DFT results

Crystal & System & Functional & Remark & Result \\
\hline
native oxide of molybdenum, modeled as amorphous MoO$_{3}$ with 4.1 OH per nm² & reaction [C4H9O3P]H* + MoO2Cl2 → [C4H9O3P]MoO2Cl* + HCl at a full inhibitor layer of butylphosphonic acid (bound by BuPO3H2 + OH* → PC4H10O3* + H2O; 3.4 per nm²), 1.46 nm² surface unit cell & optB88-vdW//r²SCAN+rVV10 & not checked against measurements; from a constrained structure, not a true saddle; one patch of a glass that a learned potential made & TS energy relative to separated reactants -0.28 eV; activation energy E$_{a}$ referenced to the adsorbed state 0.45 eV \\
a-SiO$_{2}$ with a surface OH coverage of 4.1 per nm² & reaction O-[C5H13O2Si]* + Hf(MeCp)2Me(OMe) → O-Hf(MeCp)2(OMe)* + [C5H13O2Si]Me (Hf(MeCp)2Me(OMe) = methoxo(methyl)bis(methylcyclopentadienyl)hafnium) at a full inhibitor layer of trimethoxy(propyl)silane (bound by Si(nPr)(OMe)3 + H* → SiC5H13O2* + CH4O; 2.8 per nm²), less one molecule per cell,, 1.45 nm² surface unit cell & rev-vdW-DF2//r²SCAN+rVV10 & not checked against measurements; a spectator ligand has slipped on or left its metal; an unconfirmed saddle; one patch of a glass that a learned potential made; the slab has a lower form & TS energy relative to separated reactants 1.69 eV; activation energy E$_{a}$ referenced to the adsorbed state 2.46 eV \\
a-Al$_{2}$O$_{3}$ with a surface OH coverage of 7.2 per nm² & reaction O-H* + MoO2Cl2 → O-MoO2Cl* + HCl at a full inhibitor layer of tris(dimethylamino)(methyl)silane (bound by SiMe(NMe2)3 + H* → SiC5H15N2* + C2H7N; 1.8 per nm²), less one molecule per cell,, 1.11 nm² surface unit cell & optB88-vdW//r²SCAN+rVV10 & not checked against measurements; one patch of a glass that a learned potential made; other bonds change too; the slab has a lower form & TS energy relative to separated reactants -1.06 eV; activation energy E$_{a}$ referenced to the adsorbed state 0.42 eV; E(adsorbed products) − E(separated reactants) -1.64 eV; E(separated products) − E(separated reactants) -0.82 eV \\
non-crystalline SiCN hydrogenated to 39 at.% H (cell formula Si$_{36}$N$_{22}$C$_{28}$H$_{54}$) & reaction Si-H + H2O → Si-OH + H2 of one molecule with one Si-H bond, r(Si–H) = 1.49 Å, one bond selected for low E$_{TS}$, attacked Si CN = 1 (H) + 2 (N) + 1 (C), leaving H CN = 1 (Si) & r²SCAN on r²SCAN+rVV10 geometries & barely checked against measurements; the glass is a bond-switching model; other bonds change too; probably about 0.2 eV too low, to judge by coupled cluster on molecules & E(TS) − E(free molecule) − E(empty glass) 1.30 eV; activation energy E$_{a}$ from the lowest-energy pre-reaction state at the bond 1.56 eV \\
a-La$_{2}$Si$_{2}$O$_{7}$ & reaction Si-O + H2O → Si-OH + H-O of one molecule with one Si-O bond, at one typical 1.64 Å bond of the attacked SiO4 unit, leaving O shared by 1 Si and 2 La, its other bonds at 95° and 118° to this one & r²SCAN on r²SCAN+rVV10 geometries & barely checked against measurements; a learned potential made the glass; other bonds change too; probably about 0.2 eV too low, to judge by coupled cluster on molecules; the search is unsure in glasses with a metal; the highest of 3 saddles; a higher saddle may lie on the way & E(TS) − E(free molecule) − E(empty glass) 1.41 eV \\
bare W(110) surface & reaction Hf(OtBu)4 → C16H35HfO4* + H* (by C-H scission; Hf(OtBu)4 = tetrakis(tert-butoxo)hafnium) at a full inhibitor layer of (dimethylamino)trimethylsilane (bound by SiMe3(NMe2) → SiC5H14N* + ½ H2; 2.0 per nm²), 1.48 nm² surface unit cell & optB88-vdW//r²SCAN+rVV10 & not checked against measurements & TS energy relative to separated reactants 0.92 eV; activation energy E$_{a}$ referenced to the adsorbed state 2.00 eV; ΔE$_{TS}$, inhibited minus uninhibited surface, each at its best site 3.27 eV; E(adsorbed products) − E(separated reactants) -0.25 eV \\
Si$_{0.5}$Ge$_{0.5}$(100)-2×1 capped with one Cl per dimer atom & etch step (*Si)2GeCl2 + Cl(g) → (*Si)GeCl3 + *Si• (Cl• breaking the Ge-Si back bond, from the Ge side; once the site has reacted with 1 Cl2), initial first coordination shell of one Ge: Cl at 2.14, 2.24 Å and Si at 2.37, 2.46 Å, in-plane cell area 1.22 nm² & r²SCAN+rVV10 & this method missed its lab check on barriers; includes the strain of a crowded layer; its electronic state is in doubt; one random arrangement of the alloy; semilocal DFT tends to lower or remove radicals' barriers; the etchant has already bound at the start; the path was followed in a higher electronic state; the saddle may be that of another motion; without the halogen atom's spin-orbit coupling & TS energy relative to separated reactants -1.19 eV \\
bare Mo(110) surface & reaction MoOCl4 → MoOCl3* + Cl* at a full inhibitor layer of butanethiol (bound by BuSH → C4H9S* + ½ H2; 5.9 per nm²), less one molecule per cell,, 1.54 nm² surface unit cell & optB88-vdW//r²SCAN+rVV10 & not checked against measurements; an unconfirmed saddle; the inhibitors move aside, over an unknown barrier & TS energy relative to separated reactants -4.41 eV \\
amorphous Si$_{3}$N$_{4}$, surface groups: 4.3 NH$_{2}$/nm² + 4.3 NH/nm² & reaction N-H* + MoCl5 → N-MoCl4* + HCl at a full inhibitor layer of 2,2,6,6-tetramethyl-3,5-heptanedione (enol) (bound by Hthd + NH2* → C11H19O2* + NH3; 1.7 per nm²), less one molecule per cell,, 1.16 nm² surface unit cell & optB88-vdW//r²SCAN+rVV10 & not checked against measurements; an unconfirmed saddle; its edge-sharing tetrahedra may be unusually reactive; one patch of a glass that a learned potential made; the reference layer relaxed to a lower form; the slab has a lower form & TS energy relative to separated reactants -1.13 eV; ΔE$_{TS}$, inhibited minus uninhibited surface, each at its best site -0.11 eV \\
a-TiO$_{2}$ with a surface OH coverage of 4.1 per nm² & reaction O-H* + Ru(tmm)(CO)3 → O-Ru(CO)3(tmm·H)* (Ru(tmm)(CO)3 = tricarbonyl(trimethylenemethane)ruthenium) at a full inhibitor layer of butanethiol (bound by BuSH + OH* → C4H9S* + H2O; 2.7 per nm²), less one molecule per cell,, 1.46 nm² surface unit cell & optB88-vdW//r²SCAN+rVV10 & not checked against measurements; one patch of a glass that a learned potential made & TS energy relative to separated reactants 0.26 eV; activation energy E$_{a}$ referenced to the adsorbed state 1.05 eV; ΔE$_{TS}$, inhibited minus uninhibited surface, each at its best site 0.16 eV; E(adsorbed products) − E(separated reactants) -1.10 eV \\
bare Cu(111) surface & reaction AlMe3 → AlMe2* + Me* (AlMe3 = trimethylaluminium) at a full inhibitor layer of butanethiol (bound by BuSH → C4H9S* + ½ H2; 6.1 per nm²), less one molecule per cell,, 1.48 nm² surface unit cell & r²SCAN+rVV10 & not checked against measurements; from a constrained structure, not a true saddle; the top may be a constrained point on the way into the layer & TS energy relative to separated reactants -0.15 eV; activation energy E$_{a}$ referenced to the adsorbed state 0.40 eV; ΔE$_{TS}$, inhibited minus uninhibited surface, each at its best site 0.77 eV \\
a-CaMgSi$_{2}$O$_{6}$ & reaction Mg-O + H2O → Mg-OH + H-O of one molecule with one Mg-O bond, at one 1.97 Å bond picked as typical, with the attacked Mg bonded to 6 O, and the leaving O to 1 Si, 1 Mg and 1 Ca at angles of 101° and 129° to the bond & PBE0-D3(BJ) on r²SCAN+rVV10 geometries & barely checked against measurements; a learned potential made the glass; other bonds change too; probably about 0.2 eV too low, to judge by coupled cluster on molecules; the search is unsure in glasses with a metal; the attacked bond doesn't fully break & E(TS) − E(free molecule) − E(empty glass) 0.36 eV \\
a-HfO$_{2}$ with a surface OH coverage of 6.7 per nm² & reaction Hf(NEtMe)4 → HfC12H32N4(H)* (in which the surface's O-H bond parts, with what it took from the surface in brackets; Hf(NEtMe)4 = tetrakis(ethylmethylamido)hafnium) at a full inhibitor layer of bis(dimethylamino)dimethylsilane (bound by SiMe2(NMe2)2 + H* → SiC4H12N* + C2H7N; 1.7 per nm²), less one molecule per cell,, 1.19 nm² surface unit cell & ωB97M-V//r²SCAN+rVV10 & not checked against measurements; one patch of a glass that a learned potential made & TS energy relative to separated reactants -1.48 eV; ΔE$_{TS}$, inhibited minus uninhibited surface, each at its best site 0.17 eV \\
P2O5-SiO2 glass with an atomic ratio Si:P of 8:1 (model composition Si$_{32}$P$_{4}$O$_{74}$) & reaction Si-O + HF → Si-F + H-O of one molecule with one Si-O bond, at a typical Si–O–Si linkage of 162°, breaking bond 1.61 Å, target Si bonded to 4 O, leaving O to 2 Si & r²SCAN on r²SCAN+rVV10 geometries & barely checked against measurements; the glass is a bond-switching model; probably about 0.2 eV too low, to judge by coupled cluster on molecules; a higher saddle may lie on the way & E(TS) − E(free molecule) − E(empty glass) 1.36 eV; activation energy E$_{a}$ from the lowest-energy pre-reaction state at the bond 1.96 eV \\
amorphous HfSiO4 & reaction Hf-O + H2 → Hf-H + H-O of one molecule with one Hf-O bond, at one 2.07 Å bond picked as typical, with the attacked Hf bonded to 6 O, and the leaving O to 1 Si and 2 Hf at angles of 100° and 141° to the bond & r²SCAN+rVV10 & barely checked against measurements; a learned potential made the glass; probably about 0.2 eV too low, to judge by coupled cluster on molecules; the search is unsure in glasses with a metal; the attacked bond doesn't fully break & E(TS) − E(free molecule) − E(empty glass) 1.86 eV; activation energy E$_{a}$ from the lowest-energy pre-reaction state at the bond 1.70 eV \\
bare WC(0001), ending in W & reaction SiMe3(NMe2) → C5H14NSi* + H* (by C-H scission; SiMe3(NMe2) = (dimethylamino)trimethylsilane), 0.88 nm² surface unit cell & RPBE//r²SCAN+rVV10 & r2SCAN+rVV10 missed its lab check on barriers & TS energy relative to separated reactants 1.12 eV \\
clean TiN(100) & reaction MoF6 → MoF6* (between the inhibitors) at a full inhibitor layer of ethanol (bound by EtOH → C2H5O* + ½ H2; 6.7 per nm²), 1.78 nm² surface unit cell & r²SCAN+rVV10 & not checked against measurements; the top may be a constrained point on the way into the layer & TS energy relative to separated reactants -0.70 eV \\
hydrogenated amorphous silicon carbide (SiC:H) with 42% H (modelled as Si40C44H60) & reaction Si-H + H2 → Si-H + H2 of one molecule with one Si-H bond, lowest found in a search over such bonds & rev-vdW-DF2 on r²SCAN+rVV10 geometries & barely checked against measurements; the glass is a bond-switching model; probably about 0.2 eV too low, to judge by coupled cluster on molecules & E(TS) − E(free molecule) − E(empty glass) 2.26 eV \\
amorphous ZrSiO4 & reaction Si-O + H2O → Si-OH + H-O of one molecule with one Si-O bond, at one 1.62 Å bond picked for a low product, with the attacked Si bonded to 4 O, and the leaving O to 1 Si and 2 Zr at angles of 90° and 171° to the bond & r²SCAN+rVV10 & barely checked against measurements; a learned potential made the glass; other bonds change too; probably about 0.2 eV too low, to judge by coupled cluster on molecules; the search is unsure in glasses with a metal; the attacked bond doesn't fully break; a higher saddle may lie on the way & E(TS) − E(free molecule) − E(empty glass) 0.16 eV \\
amorphous InGaZnO4 with 6.9 OH per nm² & reaction O-H* + HfCl4 → O-HfCl3* + HCl at a full inhibitor layer of (dimethylamino)trimethylsilane (bound by SiMe3(NMe2) + H* → SiC3H9* + C2H7N; 3.4 per nm²), 1.16 nm² cell & optB88-vdW//r²SCAN+rVV10 & not checked against measurements; from a constrained structure, not a true saddle; one patch of a glass that a learned potential made; the slab has a lower form; the true top may be higher & TS energy relative to separated reactants 1.23 eV; activation energy E$_{a}$ referenced to the adsorbed state 1.72 eV; ΔE$_{TS}$, inhibited minus uninhibited surface, each at its best site 2.89 eV \\
organosilicate glass (SiCOH) in porous form (methyl:Si = 2:3, cell formula Si$_{27}$C$_{18}$O$_{45}$H$_{54}$) & reaction Si-O + NH3 → Si-NH2 + H-O of one molecule with one Si-O bond, averaged over 3 representative bonds & PBE0-D3(BJ) on r²SCAN+rVV10 geometries & barely checked against measurements; the glass is a bond-switching model; probably about 0.2 eV too low, to judge by coupled cluster on molecules & E(TS) − E(free molecule) − E(empty glass) 1.62 eV; activation energy E$_{a}$ from the lowest-energy pre-reaction state at the bond 1.76 eV \\
BPSG with an atomic ratio B:P:Si = 3:2:14 (modeled as Si$_{28}$B$_{6}$P$_{4}$O$_{75}$) & reaction B-O + HCl → B-Cl + H-O of one molecule with one B-O bond, averaged over 3 representative bonds & PBE0-D3(BJ) on r²SCAN+rVV10 geometries & barely checked against measurements; the glass is a bond-switching model; probably about 0.2 eV too low, to judge by coupled cluster on molecules; at some sites the attacked bond doesn't fully break & E(TS) − E(free molecule) − E(empty glass) 1.46 eV; activation energy E$_{a}$ from the lowest-energy pre-reaction state at the bond 1.57 eV \\
Cu2O(100) with 5.6 bridging OH per nm² (a model of copper's native oxide) & reaction O-[C6H11]* + Hf(NMe2)4 → O-Hf(NMe2)3* + [C6H11]NMe2 (Hf(NMe2)4 = tetrakis(dimethylamido)hafnium) at a full inhibitor layer of 3-hexyne (bound by hexyne + H* → C6H11*; 2.8 per nm²), 1.43 nm² cell & HSE06-D3(BJ)//r²SCAN+rVV10 & not checked against measurements; a higher saddle may lie on the way; from a constrained structure, not a true saddle & TS energy relative to separated reactants 2.89 eV; activation energy E$_{a}$ referenced to the adsorbed state 3.49 eV \\
adsorbate-free Si(001)-2×1 with SB steps in the rebonded configuration & reaction SiH3CH3(g) → SiH2CH3* + H* (dissociative adsorption) at two neighbouring rebonded atoms at a step's foot (bare Si and bare Si), surface cell area 4.73 nm² & HSE06-D3(BJ)//r²SCAN+rVV10 & r2SCAN+rVV10 missed its lab check on barriers; the steps were kept buckled, though a level form with spins is lower in some methods & transition state energy with respect to the isolated reactants -0.49 eV \\
hydroxylated monoclinic ZrO2(-111), with 4.5 bridging OH per nm² & reaction O-H* + Ru(tmm)(CO)3 → O-Ru(CO)3(tmm·H)* (Ru(tmm)(CO)3 = tricarbonyl(trimethylenemethane)ruthenium) at a full inhibitor layer of butylphosphonic acid (bound by BuPO3H2 + OH* → PC4H10O3* + H2O; 4.5 per nm²), less one molecule per cell,, 1.33 nm² cell & optB88-vdW//r²SCAN+rVV10 & not checked against measurements; a higher saddle may lie on the way; from a constrained structure, not a true saddle; the reference layer relaxed to a lower form; the true top may be higher & TS energy relative to separated reactants 2.47 eV; activation energy E$_{a}$ referenced to the adsorbed state 3.24 eV; ΔE$_{TS}$, inhibited minus uninhibited surface, each at its best site 2.35 eV \\
bare Ru(0001) & reaction HfCp2Cl2 → C10H9Cl2Hf* + H* (by C-H scission; HfCp2Cl2 = dichlorobis(cyclopentadienyl)hafnium) at a full inhibitor layer of butanethiol (bound by BuSH → C4H9S* + ½ H2; 5.7 per nm²), less one molecule per cell,, 1.57 nm² cell & optB88-vdW//r²SCAN+rVV10 & not checked against measurements; an unconfirmed saddle & TS energy relative to separated reactants 0.85 eV; activation energy E$_{a}$ referenced to the adsorbed state 1.67 eV; ΔE$_{TS}$, inhibited minus uninhibited surface, each at its best site 2.23 eV \\
amorphous Si$_{2}$N$_{2}$O substrate exposing 1.7 NH$_{2}$, 3.4 OH and 3.4 NH sites per square nanometer & reaction N-H* + MoCl5 → N-MoCl4* + HCl at a full inhibitor layer of (dimethylamino)trimethylsilane (bound by SiMe3(NMe2) + H* → SiC3H9* + C2H7N; 2.5 per nm²), 1.18 nm² surface unit cell & rev-vdW-DF2//r²SCAN+rVV10 & not checked against measurements; its edge-sharing tetrahedra may be unusually reactive; one patch of a glass that a learned potential made; the slab has a lower form & TS energy relative to separated reactants 0.20 eV; activation energy E$_{a}$ referenced to the adsorbed state 0.73 eV; ΔE$_{TS}$, inhibited minus uninhibited surface, each at its best site 0.57 eV; E(separated products) − E(separated reactants) 0.48 eV \\
methylated silica glass (SiCOH) with equal numbers of methyl groups and Si atoms (simulation cell Si$_{22}$C$_{22}$O$_{33}$H$_{66}$) & reaction Si-O + NH3 → Si-NH2 + H-O of one molecule with one Si-O bond, one bond chosen for a low TS, 1.63 Å long, coordination 3 O + 1 C at the attacked Si and 2 Si at the leaving O, angle at that O 140° & r²SCAN on r²SCAN+rVV10 geometries & barely checked against measurements; the glass is a bond-switching model; probably about 0.2 eV too low, to judge by coupled cluster on molecules & E(TS) − E(free molecule) − E(empty glass) 1.24 eV \\
model Ru native oxide: disordered RuO$_{2}$ overlayer on Ru(0001), 3.8 OH per nm² & reaction O-[C3H9Si]* + MoCl5 → O-MoCl4* + [C3H9Si]Cl at a full inhibitor layer of (dimethylamino)trimethylsilane (bound by SiMe3(NMe2) + H* → SiC3H9* + C2H7N; 2.5 per nm²), less one molecule per cell,, 1.57 nm² surface unit cell & optB88-vdW//r²SCAN+rVV10 & not checked against measurements; a surface atom is drawn up, over an unknown barrier; an unconfirmed saddle; its electronic state is in doubt; one patch of a glass that a learned potential made; other bonds change too & TS energy relative to separated reactants 0.61 eV; activation energy E$_{a}$ referenced to the adsorbed state 2.37 eV \\
amorphous hydrogenated silicon nitride (SiN:H) with 20 atomic percent hydrogen (simulation cell Si$_{44}$N$_{62}$H$_{26}$) & reaction Si-H + H2O → Si-OH + H2 of one molecule with one Si-H bond, for a single site chosen for its low-energy transition state, bond length 1.49 Å, the Si under attack bound to 1 H and 3 N and the departing H to 1 Si & PBE0-D3(BJ) on r²SCAN+rVV10 geometries & barely checked against measurements; the glass is a bond-switching model; probably about 0.2 eV too low, to judge by coupled cluster on molecules & E(TS) − E(free molecule) − E(empty glass) 0.70 eV; activation energy E$_{a}$ from the lowest-energy pre-reaction state at the bond 0.57 eV \\